DFT results

## Zr3Mo on amorphous HfSiO4
r²SCAN results
remark: a learned potential made the glass; this method failed a lab check: effective work function on HfO₂
effective work function: 3.946 eV

## interface between Ru3Co and amorphous zirconia
r²SCAN results
remark: a learned potential made the glass; this method failed a lab check: effective work function on HfO₂
effective work function: 4.478 eV

## crystalline W3HfC4 on amorphous ZrO2
r²SCAN results
remark: a learned potential made the glass; this method failed its lab check
effective work function: 3.955 eV

## interface between NiTi and amorphous zirconia
r²SCAN results
remark: a learned potential made the glass; this method failed a lab check: effective work function on HfO₂
effective work function: 3.860 eV

## interface between crystalline NbVN2 and amorphous hafnium oxide, interfacial oxygen 2 nm⁻²
r²SCAN results
remark: a learned potential made the glass; this method failed its lab check
effective work function: 4.551 eV

## interface between crystalline W3ZrN4 and amorphous zirconia, interfacial oxygen 2 nm⁻²
r²SCAN results
remark: a learned potential made the glass; this method failed its lab check
effective work function: 3.936 eV

## interface between crystalline Ta3NbC4 and amorphous hafnium silicate, interfacial oxygen 7 nm⁻²
r²SCAN results
remark: a learned potential made the glass; this method failed its lab check
effective work function: 4.571 eV

## interface between largely disordered Tl3Mo and amorphous alumina
r²SCAN results
remark: a learned potential made the glass; this method failed its lab check
effective work function: 3.636 eV

## interface between IrV and amorphous hafnium silicate
r²SCAN results
remark: a learned potential made the glass; this method failed a lab check: effective work function on HfO₂
effective work function: 4.507 eV

## crystalline HfTaC2 on amorphous HfO2
r²SCAN results
remark: a learned potential made the glass; this method failed its lab check
effective work function: 3.689 eV

## Ta3W on amorphous Al2O3
r²SCAN results
remark: a learned potential made the glass; this method failed a lab check: effective work function on HfO₂
effective work function: 3.858 eV

## interface between Sn3Ru and amorphous silica
r²SCAN results
remark: a learned potential made the glass
effective work function: 4.448 eV
work function of the parted electrode: 4.345 eV
unrelaxed work of separation: 0.081 J/m²